Simulation summary

compound & symmetry & system & theory & remark & mean outward shift of the defect site's first shell of neighbours [Å] & largest shift of a host atom [Å] \\
\hline
Ca2NF & R-3m & neutral N vacancy, 28-atom cell & PBE & - & 0.118 & 0.332 \\
B$_{12}$P$_6$As$_3$BiSb$_2$ & Pm & neutral antisite As on the B sublattice (site 9 of 9), 24-atom host supercell & r2SCAN & doubtful: the cell, or its vacuum, may be too small for this result & 0.334 & 0.479 \\
magnesium sulphide (MgS) & P6$_3$mc & neutral vacant S site (site 2 of 2), 32-atom host supercell & PBEsol & - & -0.179 & 0.272 \\
demicheleite-(Cl) (BiSCl) & Pnma & neutral Cl vacancy, 24-atom cell & PBE+D3(BJ) & - & -0.062 & 0.096 \\